Calculated properties

Li2SiS3 (Cmc21) by strained cells' levels (r²SCAN, without spin-orbit coupling) → hole deformation potential 2.3 eV
ordered MgSe0.75S0.25 (No. 160) by strained cells' levels (r²SCAN, without spin-orbit coupling) → hole deformation potential 2.9 eV
P2Se6Sn (No. 146) by strained cells' levels (r²SCAN, without spin-orbit coupling) → hole deformation potential 1.5 eV
SiTe2 (silicon ditelluride) (No. 15), temperature: 600, bands: hse06, carriers: holes, doping: 19 by strained cells' levels (r²SCAN, without spin-orbit coupling) → hole deformation potential 1.9 eV
SiSe (Pnma) by strained cells' levels (r²SCAN, without spin-orbit coupling) → hole deformation potential 5.0 eV
strontium gallium nitride SrGa2N2 (No. 166) by strained cells' levels (r²SCAN, without spin-orbit coupling) → hole deformation potential 2.1 eV
Al4Sb2SeSn (No. 121) by strained cells' levels (r²SCAN, without spin-orbit coupling) → hole deformation potential 1.3 eV
Cd3SeTe2 (No. 44), temperature: 600, bands: hse06, carriers: holes, doping: 19 by strained cells' levels (r²SCAN, without spin-orbit coupling) → hole deformation potential 2.0 eV
Hg(OH)F (mercury hydroxyfluoride) (No. 19) by strained cells' levels (r²SCAN, without spin-orbit coupling) → hole deformation potential 2.6 eV
cadmium beryllium telluride CdBe2Te3 (No. 9) by strained cells' levels (r²SCAN, without spin-orbit coupling) → hole deformation potential 2.0 eV
MgZn3Te4 (I-42m) by strained cells' levels (r²SCAN, without spin-orbit coupling) → hole deformation potential 1.3 eV
Ga3AlN4 (Pm) by strained cells' levels (r²SCAN, without spin-orbit coupling) → hole deformation potential 2.4 eV
CdP4 (cadmium tetraphosphide) (No. 14) by strained cells' levels (r²SCAN, without spin-orbit coupling) → hole deformation potential 2.6 eV
Cs2Te3 (Cmc21) by strained cells' levels (r²SCAN, without spin-orbit coupling) → hole deformation potential 1.1 eV
pyrite-type MgSe2, temperature: 600, bands: hse06, carriers: holes, doping: 19 by strained cells' levels (r²SCAN, without spin-orbit coupling) → hole deformation potential 1.4 eV
zirconium tin oxide ZrSnO3 (No. 160), temperature: 900, bands: hse06, carriers: holes, doping: 19 by strained cells' levels (r²SCAN, without spin-orbit coupling) → hole deformation potential 0.8 eV
strontium tin oxide SrSn2O3 (No. 14), temperature: 600, bands: hse06, carriers: holes, doping: 19 by strained cells' levels (r²SCAN, without spin-orbit coupling) → hole deformation potential 3.4 eV
GeIn2N4Zn (No. 121) by strained cells' levels (r²SCAN, without spin-orbit coupling) → hole deformation potential 1.3 eV
MgCN2 (magnesium carbodiimide) (No. 166) by strained cells' levels (r²SCAN, without spin-orbit coupling) → hole deformation potential 2.2 eV
GaNOZn (No. 26) by strained cells' levels (r²SCAN, without spin-orbit coupling) → hole deformation potential 2.9 eV
silver zinc gallium oxide AgZn2GaO4 (No. 121) by strained cells' levels (r²SCAN, without spin-orbit coupling) → hole deformation potential 1.8 eV
cadmium zinc telluride Cd2ZnTe3 (No. 9), temperature: 900, bands: hse06, carriers: holes, doping: 19 by strained cells' levels (r²SCAN, without spin-orbit coupling) → hole deformation potential 2.1 eV
calcium bismuth telluride CaBi2Te4 (No. 166) by strained cells' levels (r²SCAN, without spin-orbit coupling) → hole deformation potential 4.4 eV
AsCdLaO (No. 129) by strained cells' levels (r²SCAN, without spin-orbit coupling) → hole deformation potential 3.7 eV